Formula; Symmetry; Method; Remark; Result
antiperovskite Na3OCl (100) on an orthorhombic GeAsSe (001) substrate; -; r²SCAN+rVV10; -; "work of separation 0.366 J/m²; shortest distance across 2.61 Å; interface dipole -0.757 eV"
hexagonal cadmium sulfide (11-20) on a monoclinic hafnium oxide (111) substrate, coincidence cell 2; -; r²SCAN+rVV10; -; "work of separation 0.632 J/m²; shortest distance across 2.24 Å; interface dipole 0.0252 eV"
zirconium nitride chloride monolayer contacted by zirconium (0001); -; r²SCAN+rVV10 with HSE06 band edges; "the sheet didn't stay whole; this method failed a lab check: a barrier's change between two contacts, against spectra"; "electron barrier -0.303 eV; hole barrier 3.18 eV"
In3Sr7O2 (010); Cmmm, no. 65; r2SCAN meta-GGA; -; surface energy 0.55 J/m2